* Ga2PSb (I-42d), (110) facet, 16.3 Å thick film: HISS computed smallest direct gap 2.024 eV
* KCr5Se8 (C2/m), neutral Se vacancy (site 4 of 4), 28-atom cell: r²SCAN mean outward NN displacement Δr around the defect 0.126 Å, maximum host-atom displacement Δr_max 0.210 Å
* dipotassium hexafluoronickelate (Fm-3m), (110) facet, 11.4 Å thick film: HISS ionization energy 11.1 eV
* In3N2P (P3m1), cadmium incorporated on the indium sublattice (site 3 of 6), on 1 of 18 sublattice sites: GGA-PBEsol density of states N(E) averaged over approximately EF ± 0.4 eV 0.105 states/eV per atom
* NbS6Te2W3 (Cm): r²SCAN+D3(BJ) unit-cell parameter a 26.69 Å, lattice parameter b 3.247 Å, unit cell dimension c 5.697 Å
* LiNbO3-type zinc metagermanate (R3c), cadmium incorporated on the zinc sublattice, on 1 of 8 sublattice sites: PET-OMAD-S (machine-learned potential) energy of substitution 1.2 eV
* GeIn2O6Zn (R3), cadmium incorporated on the indium sublattice (site 1 of 2), on 1 of 8 sublattice sites: LDA net μ_spin per cell 0.998 μ_B, maximum spin magnetic moment on a single atom 0.099 μ_B
* Mg4O7Zn3 (Imm2), nitrogen incorporated on the oxygen sublattice (site 4 of 7), x_N = 14.3%: r²SCAN unit-cell parameter a 3.000 Å, lattice parameter b 4.184 Å, unit cell dimension c 21.33 Å, average distance from the dopant site to its 6 nearest neighbors 2.148 Å, volume change per atom 0.875 %
* NbRh8 (I4/mmm): r²SCAN+SOC density of states N(E) averaged over approximately EF ± 0.2 eV 1.054 states/eV per atom
* FrSnTe3 (P-1), (001) facet, 7.1 Å thick film: optB86b-vdW computed smallest direct gap 0.496 eV
* Pb4Se3Te (I4/mmm), neutral lead on the selenium site (site 2 of 2), 40-atom cell, chemical potentials of the pure elements: AM05 (remark: doubtful: it includes the strain energy of another functional's geometry) formation energy E_f 2.5 eV
* Sc5Te3 (P63/mcm), zirconium incorporated on the scandium sublattice (8-fold site), x_Zr = 10%: r²SCAN+rVV10 density of states N(E) averaged over approximately EF ± 0.4 eV 0.754 states/eV per atom
* Ag8Rh (I4/mmm), (100) facet, 8.5 Å thick film: HSE (remark: doubtful) density of states N(E) averaged over approximately EF ± 0.2 eV 0.222 states/eV per atom
* InPtZn (F-43m), (110) facet, 8.7 Å thick film: HSE12s+SOC work function φ 4.3 eV
* ScMoO2 (R-3m), (11-20) surface, 4.5 Å film: r²SCAN+rVV10 (remark: doubtful: a missing or small moment may come from starting with too little spin, or none) density of states N(E) averaged over approximately EF ± 0.2 eV 0.457 states/eV per atom
* Ti3Ru2Pt (P4/mmm), (101) surface, 5.9 Å film: vdW-DF3-opt1 computed band gap 0.0 eV